Calculated properties

We ran a collision-limit estimate on ωB97M(2)//PBE0-D3(BJ) on the gas-phase reaction Ti(OEt)4 → Ti(OEt)3 + OEt (remark: not checked against measurements) and found that its log10 of an upper bound on the high-pressure rate constant in s⁻¹ at 200 °C is -22.6, its log10 of an upper bound on the high-pressure rate constant in s⁻¹ at 300 °C is -14.9 and its log10 of an upper bound on the high-pressure rate constant in s⁻¹ at 400 °C is -9.5. We ran r2SCAN ΔSCF on the V_{In}–V_{O} center in bixbyite indium oxide (charge -1, on the In site with 6 O at 2.13 to 2.23 Å, atom: O with 3 In at 2.05 to 2.10 Å, 2.5 Å from the defect) (remark: such values missed their lab check) and found that its O 1s core-level shift relative to the perfect crystal is -1.25 eV, its O 1s BE shift due to initial-state effects, relative to the perfect lattice is -1.37 eV and its screening contribution to the O 1s binding-energy shift with respect to the pristine crystal is 0.12 eV. When the transition state of the gas-phase silylation Sc(MeCp)3 + SiH4 → Sc(MeCp)2(SiH3) + MeCpH (singlet path; MeCpH: 1-methylcyclopentadiene) is calculated with ωB97X-D3(BJ), the magnitude of ν_imag is 1184 cm-1, the length of the additional Sc-H bond between the two reactants is 1.96 Å, the Mayer bond order for the additional inter-reactant Sc-H bond is 0.19 and the q_Hirshfeld (first reactant fragment) is 0.12 e. We ran r2SCAN meta-GGA on the point defect C_{i} in monoclinic zirconia (space group No. 14) (charge +4, C1 symmetry, local vibrational mode: the 2nd highest of 4) (remark: its lab check passed, but had no case like this; the structure may be metastable in r2SCAN) and found that its wave number within the harmonic approximation is 1425 cm-1, its harmonic wavenumber ν̃ with the defect's carbon-12 atom replaced by carbon-13 is 1386 cm-1 and its harmonic wavenumber after ¹⁶O → ¹⁸O isotopic substitution of one oxygen atom 1.29 Å from the defect's carbon is 1413 cm-1. When the gas-phase dissociative electron attachment e⁻ + NbEtCl4 → NbCl4⁻ + C2H5 is calculated with r2SCAN-D4//ωB97X-D3(BJ) (remark: not checked against measurements), the Eth (thermochemical, 0 K) is -0.91 eV. We ran scalar-relativistic Hartree-Fock on an isolated pair of neutral Y and Sb atoms (lowest electronic state found, relative to the separate atoms) (remark: not checked against measurements) and found that its interaction potential at an internuclear distance of 2.2 Å is 2.278 eV and its interaction potential at an internuclear distance of 2.4 Å is 0.489 eV. We ran rev-vdW-DF2 on the reaction MoH2Cp2(g) + 2 SiH2I2(g) → MoSi2(s) + CpH(g) + 5/2 C2H2(g) + 5/2 H2(g) + 4 I(g) (remark: this method missed its lab check, putting depositions too far uphill) and found that its reaction energy (electronic) is 10.83 eV, its ΔG at 200 °C with each gas at 1 bar is 6.42 eV, its ΔG at 300 °C with each gas at 1 bar is 5.54 eV and its ΔG at 400 °C with each gas at 1 bar is 4.67 eV. We ran HSE06 on r2SCAN geometries on an O atom (bonded to 2 Ga and 2 Zn; to 2 Ga and 1 Zn without the defect; 3.42 Å from the defect) at an O vacancy holding one H (charge +1; as H on metal; the missing O was bonded to 3 Ga; nearest metals Ga at 1.9 Å, Ga at 2.4 Å, Ga at 2.6 Å, Ga at 3.0 Å and Zn at 3.3 Å) in a-Ga-Zn-O (cation ratio Ga:Zn = 2:1) (remark: such values missed their lab check; a learned potential made the glass; includes a lasting rearrangement of the glass) and found that its ¹⁷O C_Q is 4.42 MHz. We ran PBEsol on r2SCAN geometries on substitutional Al on the Ru site at the maximum of the generalized stacking fault energy (GSFE) curve for 1/3[-12-10] slip on the (10-10) plane in hexagonal ruthenium (space group No. 194) (remark: not checked against measurements) and found that its segregation energy at the site closest to the fault plane (negative = bound) is -0.366 eV and its minimum segregation energy among sites near the fault, negative if attractive is -0.593 eV. We ran ωB97M-V//ωB97X-D3(BJ) on the process e⁻ + Bi(OH)3 → Bi(OH)2 + OH⁻ (dissociative attachment, gas phase) (remark: not checked against measurements) and found that its Eth (thermochemical, 0 K) is 1.65 eV. We ran r2SCAN meta-GGA on the point defect K_{i} in orthorhombic hafnium oxide (space group No. 29) (remark: this charge state isn't settled) and found that its net atomic charge of K from Bader analysis, defect charge state -1 is 0.70 e. We ran ωB97M-V//ωB97X-D3(BJ) on the Cl⁻ + AlCl2(OH2)⁺ ion-pair channel of gas-phase AlCl3(OH2) under electron impact (remark: not checked against measurements) and found that its Eth (thermochemical, 0 K) is 7.93 eV. We ran r2SCAN meta-GGA on an O atom (bonded to 2 In and 2 Ga at 1.86 to 2.33 Å) in low-density a-InGaZnO4 (ρ = 5.24 g/cm³) (pristine structure from quench run 1) (remark: such values missed their lab check; a learned potential made the glass) and found that its ¹⁷O C_Q is -4.02 MHz and its electric-field-gradient (EFG) asymmetry η is 0.66. When the dissociative attachment process e + BOF2 → F⁻ + BOF in the gas phase is calculated with ωB97M-V//ωB97X-D3(BJ) (remark: not checked against measurements), the Eth (thermochemical, 0 K) is -0.19 eV. We ran r2SCAN meta-GGA on Ti-substituted Pca2₁ ZrO2, 6.25% of cation sites ((001) film, equibiaxial strain -1%, one SQS realization, cell contents Zr30Ti2O64) (remark: not checked against measurements) and found that its unit-cell dimension a is 5.235 Å, its cell parameter b is 5.002 Å and its cell length c is 5.110 Å. We ran scalar-relativistic r2SCAN on a pair of neutral Cu and Lu atoms in vacuum (lowest state found, E_int/Vnn, with Vnn the nuclear repulsion energy) (remark: not checked against measurements) and found that its screening function Φ(R = 1.4 Å) is 0.000903, its screening function Φ(R = 1.5 Å) is 0.000585, its screening function Φ(R = 1.6 Å) is 0.000366, its screening function Φ(R = 1.8 Å) is 0.000104, its screening function Φ(R = 2 Å) is -4.81e-05 and its screening function Φ(R = 2.2 Å) is -0.000138. We ran PBEsol ΔSCF on r2SCAN+rVV10 geometries on a surface Co atom (bonded to 7 Si, and to Cl of the adsorbate; 0.5 Å below the adsorbate-free surface's top heavy atom) beside reacted GeCl4 (split into Cl3Ge (on Co and Si) and Cl (on Co and Si)) on bare CoSi2(111), ending in a Si-Co-Si trilayer (coverage 0.91 per nm²) (remark: its lab check passed, but had no case like this; its calibration, in a metal, may not carry over; other products may be lower) and found that its Co 2p3/2 core-level binding energy relative to EF (calibrated against one experimental peak) is 778.37 eV. We ran r2SCAN meta-GGA on the nitrogen-on-oxygen substitutional defect in amorphous indium-gallium-zinc oxide (In:Ga:Zn molar ratio of 2:3:1) (mean over sites, Fermi level at the conduction band minimum, against ½N2 and ½O2) (remark: a learned potential made the glass; not checked against measurements, and a related check on crystals missed) and found that its defect formation energy E^f[X^q] for q = +1 is 5.49 eV and its defect formation energy E^f[X^q] for q = -1 is 3.81 eV. We ran r2SCAN-D4//ωB97X-D3(BJ) on the gas-phase dissociative ionization e⁻ + B(AsH3) → B⁺ + AsH3 + 2 e⁻ (remark: not checked against measurements) and found that its Eth (thermochemical, 0 K) is 9.24 eV. When the point defect C_{i} in alpha-aluminum fluoride (each chemical potential set to the energy per atom of the pure element) is calculated with rev-vdW-DF2 with HSE06 band edges (remark: a lower state may be missing; not checked against measurements), the defect formation energy with EF halfway between the VBM and CBM is 6.71 eV and the defect charge state q (EF at midgap) is 0.00 e. When the point defect Co_{Al} in wurtzite aluminum nitride (neutral charge state, spin magnetic moment 4 μB) is calculated with r2SCAN meta-GGA, the distance between Co and its 3 nearest N neighbours is 1.94 Å, the Co–N bond-stretching force constant (3 nearest N neighbours) is 7.1 eV/Å², the Co–N distance (4th nearest N atom) is 1.97 Å and the spring constant along the line from cobalt to the 4th closest nitrogen atom is 5.6 eV/Å². When the anatase polymorph of TiO2 (stress-free, space group I41/amd, the ideal anatase cell's axes a ≤ b, single domain at 0 K and fixed strain) is calculated with GGA-PBEsol (remark: the same calculation in r2SCAN+rVV10 missed its lab check), the a-axis static dielectric constant is 63.1, the static dielectric constant along b is 63.1 and the static relative permittivity along the c axis is 29.6. We ran HSE06 hybrid DFT on Cu on Mo's site in free-standing monolayer 2H-MoS2 (remark: a lower bound, as the guest's own compounds aren't counted; not checked against measurements) and found that its formation energy of the neutral defect, Mo-rich, relative to face-centred cubic Cu is 6.47 eV and its formation energy of the neutral defect, S-rich, relative to face-centred cubic Cu is 3.55 eV. When the point defect Hf_{B} in cubic boron nitride (each chemical potential set to the energy per atom of the pure element) is calculated with r2SCAN with HSE06 band edges (remark: not converged with the cell's size; not checked against measurements), the defect formation energy with EF halfway between the VBM and CBM is 8.13 eV and the defect charge state q (EF at midgap) is 1 e. When the gas-phase dissociative electron attachment e⁻ + MoCl2(OMe) → MoCl2 + OCH3⁻ is calculated with r2SCAN-D4//ωB97X-D3(BJ) (remark: not checked against measurements), the Eth (thermochemical, 0 K) is 2.39 eV. We ran harmonic transition-state theory on r2SCAN+rVV10//rev-vdW-DF2 on Al(CH3)3Cl(a) + MoO2Cl(a) → Al(CH3)2Cl(a) + MoO2(CH3)Cl(a) on a Mo(321) surface (remark: the same calculation in rev-vdW-DF2 missed its lab check on barriers; close to its periodic image, so may depend on the cell's size; the barrier may be far too high, as the path may not begin at the reactant's lowest pose; only an estimate, as no saddle converged) and found that its log10(kf/s⁻¹) at 200 °C, per site at unit coverages is 10.6, its log10(kf/s⁻¹) at 300 °C, per site at unit coverages is 11.0, its log10(kf/s⁻¹) at 400 °C, per site at unit coverages is 11.2 and its base-10 logarithm of the per-site reverse rate constant in s⁻¹ at 300 °C and unit coverages is 2.9. We ran ωB97X-D3(BJ) on Al(CH3)2Cl + CH3OH → Al(CH3O)(CH3)Cl + CH4 (gas-phase protonolysis) and found that its Al–C bond distance (reacting bond, first reactant) is 1.94 Å, its Mayer bond order in reactant 1 of the Al–C bond involved in the reaction is 1.10, its atomic charge of Al in the first reactant from Hirshfeld population analysis is 0.58 e, its d(H–O) of the reacting bond in the second reactant is 0.96 Å and its MBO of the reacting H–O bond in reactant 2 is 0.98. We ran r2SCAN meta-GGA on an O atom (bonded to 2 Ga and 2 Zn; 3.24 Å from the defect) at an O vacancy (charge +2; the missing O was bonded to 1 In, 1 Ga and 2 Zn; nearest metals Ga at 2.0 Å, Zn at 2.1 Å, Zn at 2.6 Å, In at 2.7 Å and Zn at 3.2 Å) in amorphous oxide with a metal composition of In:Ga:Zn = 1:1:4 (remark: such values missed their lab check; a learned potential made the glass; includes a lasting rearrangement of the glass) and found that its ¹⁷O C_Q is 2.87 MHz and its electric-field-gradient (EFG) asymmetry η is 0.16. When gas-phase ligand exchange between ScCl3 and SiH2Cl2 to form ScHCl2 and SiHCl3 is calculated with ωB97X-D3(BJ), the Sc–Cl bond distance (reacting bond, first reactant) is 2.27 Å, the Mayer bond order in reactant 1 of the Sc–Cl bond involved in the reaction is 1.09, the atomic charge of Sc in the first reactant from Hirshfeld population analysis is 0.70 e, the d(Si–H) of the reacting bond in the second reactant is 1.47 Å, the MBO of the reacting Si–H bond in reactant 2 is 0.94 and the Si Hirshfeld charge (reactant 2) is 0.35 e. When WO2F2 (space group Cmcm) is calculated with optB88-vdW//rev-vdW-DF2 (remark: not checked against measurements; has imaginary modes), the harmonic free energy of formation at 200 °C from solid W and O2 gas at 1 bar and F2 gas at 1 bar is -2.293 eV/atom, the harmonic free energy of formation at 300 °C from solid W and O2 gas at 1 bar and F2 gas at 1 bar is -2.227 eV/atom and the harmonic free energy of formation at 400 °C from solid W and O2 gas at 1 bar and F2 gas at 1 bar is -2.162 eV/atom. When AlHI2 adsorbed on Cu(111) is calculated with RPBE//rev-vdW-DF2 (remark: the same calculation in rev-vdW-DF2 missed its lab check), the E_ads (negative if bound) is -0.92 eV and the E_f [reference phases: Al(s), HI(g), H2(g)] is -2.37 eV. When the gas-phase dissociative ionization e⁻ + Ta(O)H2 → Ta(O)H⁺ + H + 2 e⁻ is calculated with ωB97M-V//ωB97X-D3(BJ) (remark: not checked against measurements; a ground state's spin is unsure), the Eth (thermochemical, 0 K) is 11.06 eV.